Computed values

- Ge2IrTe2Se2 (space group C2/m, #12): r²SCAN+rVV10 field gradient Vzz (Ge) -12.4 ×10²¹ V/m², field gradient's asymmetry (Ge) 0.09, quadrupole coupling size (Ge) 58.7 MHz, highest NQR line (Ge) 9.78 MHz, field gradient Vzz (Te) 25.3 ×10²¹ V/m², field gradient's asymmetry (Te) 0.72